First-principles data

Formula & System & Functional & Remark & ΔE$_{ZPE}$ (separated reactants → separated products) [eV] \\
\hline
amorphous Si3N4 with 4.3 F and 4.3 NH per nm² & etch step (*N)2(*NH)SiF + HF(g) + NH3(g) → (*N)(*NH)SiF2 + *NH + NH3(g) (HF breaking the Si-N back bond (to *N), with NH3 as the proton's relay), at the Si that starts bonded to F at 1.59, N at 1.69, N at 1.80 and N at 1.84 Å, whose 1.84 Å bond breaks, 1.16 nm² cell & r2SCAN+rVV10 & its edge-sharing tetrahedra may be unusually reactive; one patch of a glass that a learned potential made; one site of one small amorphous model; the surface is metastable, as it has a lower form & 0.17 \\